{"formula": "C11H17NO3S", "sg": "P-1", "xc": "r²SCAN+rVV10", "electron occupation of the 2p subshell per nitrogen atom": 4.0, "N 2p-band center vs. VBM (occupied states) [eV]": -4.24, "electron occupation of the 3p subshell per sulfur atom": 1.5, "S 3p-band center vs. VBM (occupied states) [eV]": -6.83}